{"formula": "Ti₂Co₃Pt₃", "sg": "R-3m", "xc": "MACE-MPA-0 (machine-learned potential)", "c44 [GPa]": 111.2, "maximum zone-centre vibrational frequency of the computational cell [cm⁻¹]": 274.4, "polycrystalline Poisson's ratio ν (Hill average)": 0.280, "polycrystalline longitudinal elastic wave velocity v_l [km s⁻¹]": 5.595, "S-wave velocity of the polycrystalline material [km s⁻¹]": 3.092, "elastic Debye temperature θ_D [K]": 428.4}
{"formula": "Ga₄Al₃Sb₇", "sg": "R3", "case": "Ga-site Zn (site 2 of 2), 1 in 8", "xc": "r²SCAN", "lattice parameter along the a axis [Å]": 11.47, "c [Å]": 10.70, "average distance from the dopant site to its 4 nearest neighbors [Å]": 2.626, "lattice volume change on a per-atom basis [%]": -0.319}